Simulation summary

Formula; Case; Theory; Remark; Harmonic wavenumber [cm^-1]; Harmonic freq. (deuterated, H → D) [cm^-1]
hydroxyl-terminated monoclinic HfO2(-111) with 2.3 terminal and 2.3 bridged OH per nm²; band of the Si-O stretch of O bonded to Hf and Si (one mode per cell) at the reacting site after the step O-H* + SiMe3Cl → O-SiMe3* + HCl, A_cell = 1.3 nm²; r2SCAN+rVV10; "such values missed their lab check in r2SCAN+rVV10; the product may have lower forms"; 953; 949